Task: estimate the r2SCANh result for Sr5Ta4O15 (P-3c1).
Answer: heat of formation -3.34 eV atom⁻¹